Simulation summary

compound, symmetry, case, theory, remark, result
Sr2SnS5, P21212, "(041) surface, ending in 2 S (out of SnS5) over Sr4S3, 2 S, SnS3 (out of SnS5) and Sn", DFT-r2SCAN, -, occupied surface-state energy referenced to the valence band top 0.96 eV; directionally averaged tensile surface stress 0.5 N/m
antiperovskite Sc₃SnC, -, indium dissolved at low concentration, DFT-r2SCAN, it replaces Sn; with a chemical potential of -2.75 eV for the replaced atom, enthalpy of dissolution of the solute from its elemental form -2.47 eV
triclinic Ru₃Al₂Si₃, P1̄, "Ru vacancy defect, 2i site at (0.37, 0.03, 0.23), under the growth conditions most favorable for the defect", r²SCAN with HSE06 band edges, -, midgap formation energy 1.21 eV
(101̄1) hexagonal BaAl₂O₄ surface, P6₃22, "top layer a half layer of O, then O and Al", DFT-r2SCAN, -, outward relaxation of surface O atoms relative to the slab center -0.11 Å